{"compound": "W", "space_group": "Im-3m", "system": "free-standing 0.73 nm thick (111) film, 8 atomic layers", "method": "DFT (r2SCAN)", "remark": "not checked against measurements; magnetic here, unlike the bulk, perhaps spuriously", "energy per atom relative to the bulk crystal at 0 K [eV per atom]": 1.086, "excess energy per unit nominal surface area at 0 K [J/m²]": 3.99}
{"compound": "In-substituted wurtzite GaN (16.7% cation-site substitution)", "system": "(0001) film, biaxial strain ε = -1%, one Ga40In8N48 quasirandom cell, no domain walls", "method": "DFT-PBEsol", "remark": "the same calculation in r2SCAN+rVV10 missed its lab check", "out-of-plane d33,f of a substrate-clamped film [pm/V]": 1.98}
{"compound": "amorphous Si36O75H6 cell representing SiO2 with one OH per six silicon atoms", "system": "reaction Si-OH + H2O → Si-OH + H2O of one molecule with one Si-OH bond, attack at Si with 4 O nearest neighbors, breaking a typical 1.6 Å bond to O, which has 1 H and 1 Si as neighbors and a bond angle of 126°", "method": "r²SCAN+rVV10", "remark": "barely checked against measurements; the glass is a bond-switching model; probably about 0.2 eV too low, to judge by coupled cluster on molecules", "energy of the activated complex relative to the free gas and the bare glass [eV]": 0.81}
{"compound": "gaseous [MoEt5]2", "method": "r²SCAN-D4//PBE0-D3(BJ)", "remark": "a ground state's spin is unsure", "ΔE(BS singlet − triplet) [kJ mol⁻¹]": -0.2}